Simulation summary

## amorphous oxide with a metal composition of In:Ga:Zn = 2:1:2, O atom (bonded to 2 In, 1 Ga and 1 Zn; 3.95 Å from the defect) at an O vacancy (charge +2; the missing O was bonded to 1 In, 1 Ga and 1 Zn; nearest metals Zn at 2.7 Å, Zn at 2.7 Å, Ga at 2.8 Å, In at 3.1 Å and Ga at 3.6 Å)
r2SCAN results
remark: not checked against measurements; a learned potential made the glass; includes a lasting rearrangement of the glass; without the cell's charged background, about 0.2 eV higher per unit of positive charge; with the core hole its sign may differ
O 1s binding energy shift in the initial-state approximation, relative to the O mean in the pristine film: 0.59 eV
O 1s binding energy shift without final-state effects, relative to the same atom in the absence of the defect: 0.17 eV